Simulation summary

r2SCAN predicts that the cubic MnV4Se8(100) surface (F-43m) (terminated by 2 Se over 2 Se and 2 V, from the bulk band edges) has an ionization energy of 5.5 eV.
r2SCAN+rVV10 gives the PuBr3-type dysprosium trichloride(001) surface (terminated by Cl over DyCl, from the bulk band edges) (remark: 4f levels left out) an ionization energy of 8.1 eV.
r2SCAN+U gives the cubic rubidium trichloromanganate(211) surface (terminated by a half layer of Cl over RbMnCl, from the bulk band edges) an ionization energy of 7.6 eV.
HSE06 predicts that the tetragonal AgMg2InTe4(101) surface (I-42m) (terminated by a half layer of Ag over Te, from the bulk band edges) has an ionization energy of 5.9 eV.
r2SCAN gives the (100) surface plane of cubic scandium(III) fluoride (ScF3) (Pm-3m) (terminated by a half layer of F over ScF2, from the bulk band edges) an ionization energy of 11.0 eV.
r2SCAN gives the monoclinic Cu6Zn3Sn3Se4S8(010) surface (Cm) (terminated by Zn3Sn3Se4S2 over Cu6S6, from the bulk band edges) an ionization energy of 5.3 eV.
r2SCAN+rVV10 gives the tetragonal CuIn2PSe2(001) surface (I-4m2) (terminated by a half layer of Cu over Se, from the bulk band edges) an ionization energy of 5.0 eV.
r2SCAN gives the trigonal ordered ZnSe0.5S0.5(10-10) surface (P3m1) (terminated by ZnSe over ZnS, from the bulk band edges) an ionization energy of 6.1 eV.
HSE06 predicts that the rhombohedral Sr4HfO6(10-11) surface (R-3c) (terminated by O over 2 Sr, from the bulk band edges) has an ionization energy of 4.5 eV.
r2SCAN predicts that the (001) surface plane of monoclinic rubidium copper trichloride (RbCuCl3) (C2/c) (terminated by Cl over Cu, from the bulk band edges) has an ionization energy of 7.4 eV.
HSE06 predicts that the (10-11) surface of SrCa2O3 (P-3m1) (ending in half a plane of Sr over O, from the bulk band edges) has an ionization energy of 4.2 eV.
HSE06 predicts that the (20-1) surface of NiMnP2O7 (C2) (ending in O over O, half a plane of NiMnP2O2 and O, from the bulk band edges) has an ionization energy of 8.2 eV.